According to AMSET without the carriers' screening of phonons (r²SCAN's bands fitted to HSE06's, with spin-orbit coupling), Mg$_2$HgTe$_3$ (space group Cc, No. 9) has a relative contribution of polar optical phonons to electron scattering in the pure crystal at 600 K of 97 %, a thermoelectric power factor (PF) anisotropy ratio, best/worst axis, with electron doping optimised for the best axis (AMSET, T = 600 K) of 1.2, a peak n-type thermoelectric power factor S²σ at 600 K along the most favorable axis, from AMSET of 3.3 μW/(cm K²), a σ (AMSET, n$_e$ = 10¹⁹ cm⁻³, T = 600 K) of 96 S/cm and an AMSET carrier mobility at an n-type doping level of 10¹⁹ cm⁻³ and T = 600 K of 60 cm²/Vs.

At the AMSET without the carriers' screening of phonons (r²SCAN's bands fitted to HSE06's, with spin-orbit coupling) level, ordered Mg$_{0.75}$Zn$_{0.25}$Te (space group P-43m, No. 215) shows a relative contribution of polar optical phonons to electron scattering in the pure crystal at 600 K of 98 %, a thermoelectric power factor (PF) anisotropy ratio, best/worst axis, with electron doping optimised for the best axis (AMSET, T = 600 K) of 1.0, a peak n-type thermoelectric power factor S²σ at 600 K along the most favorable axis, from AMSET of 6.4 μW/(cm K²), a σ (AMSET, n$_e$ = 10¹⁹ cm⁻³, T = 600 K) of 92 S/cm and an AMSET carrier mobility at an n-type doping level of 10¹⁹ cm⁻³ and T = 600 K of 57 cm²/Vs.